Formula  Space group  System  Functional  Remark  Enthalpy of formation [eV per atom]  experiment
AlGaNAs  No. 8  Cm ordered phase, 50% dissimilar pairs  PET-OMat-S (machine-learned potential)  -  -0.47  -
Al₂GaN₃  No. 156  P3m1 ordered phase, 17% dissimilar pairs  DFT (PBEsol)  -  -1.22  -
In₈P₃As₅  No. 6  Pm ordered phase, 46% dissimilar pairs  SevenNet-0 (machine-learned potential)  -  -0.22  -
HfLu₂Ba  No. 187  -  PET-MAD-S 1.6 (machine-learned potential)  -  0.23  -
Zr₃Hf  No. 187  -  RPBE  -  0.00  -
InYN₂  No. 164  -  PET-OMat-S (machine-learned potential)  -  -0.77  -
GeSiO₄  No. 216  -  SevenNet-0+D3(BJ) (machine-learned potential)  -  -2.17  -
CdCuO2  P4/mmm  -  DFT (PBEsol)  -  -0.64  -
GaInAsSb  No. 160  -  DFT (PBE)  -  -0.21  -
PdPtRu₃Si₅  No. 99  -  DFT (PBE)  -  -0.45  -
SnMnSr₃O₆  No. 167  -  PBE+U  -  -2.69  -
InGa4Sb5  R3m  -  DFT (PBE)  -  -0.16  -
AlB2-type CrB₂  No. 191  -  DFT (PBEsol)  -  -0.37  formation enthalpy -125.4 kJ/mol (298 K)
ScTaO4  P-4m2  -  DFT (PBEsol)  doubtful: it includes the strain energy of another functional's geometry  -3.12  -
Al₄CuRu  No. 123  -  DFT (PBE)  doubtful: it includes the strain energy of another functional's geometry  -0.27  -
SnInBr₃  No. 62  -  DFT-LDA  -  -0.98  -